First-principles data

## cubic antiperovskite Ba3SbN (Pm-3m)
HSE06 results
computed band gap: 0.5 eV

## orthorhombic K$_2$CdTe$_2$ (#72), start: r²SCAN
GW (G₀W₀@r2SCAN) results
computed band gap: 3.4 eV

## KZnPO4 (Pna21)
HSE06 results
computed band gap: 6.1 eV

## Sc6WO12 (R-3)
DD-RSH-CAM with spin-orbit coupling results
computed band gap: 5.6 eV